{"compound": "Hf4Sc2BaSe12", "space_group": "P-31m, trigonal", "method": "r2SCAN+rVV10", "density ρ [g cm⁻³]": 5.98, "energy above the convex hull of competing phases [meV atom⁻¹]": 19, "crystal binding energy relative to isolated atoms [eV atom⁻¹]": 5.42}
{"compound": "La3Ge5", "space_group": "P-62m, hexagonal", "method": "DFT-r2SCAN", "G [GPa]": 46, "elastic modulus (E) [GPa]": 113}
{"compound": "RhGaAl", "space_group": "F-43m", "method": "DFT-r2SCAN", "E_f [eV atom⁻¹]": -0.60}
{"compound": "TiLuO3 perovskite", "system": "(100) facet", "method": "r2SCAN+U", "energy change upon CO adsorption on a metal or metalloid ion [eV]": -1.30}
{"compound": "TiNiPt2", "space_group": "P4/mmm", "method": "DFT-r2SCAN", "G [GPa]": 121, "elastic modulus (E) [GPa]": 311}
{"compound": "SrLi4Cs2Ge24P24", "space_group": "P4/m, tetragonal", "method": "r2SCAN+rVV10", "E_f [eV atom⁻¹]": -0.21}
{"compound": "Sr4NaSiS4", "space_group": "P-42m, tetragonal", "system": "(101) facet", "method": "DFT-r2SCAN", "specific surface energy [J m-2]": 0.46}
{"compound": "TiSi11N16", "space_group": "Pm, monoclinic", "method": "DFT-HSE06", "magnetization M [μB/atom]": 0.00}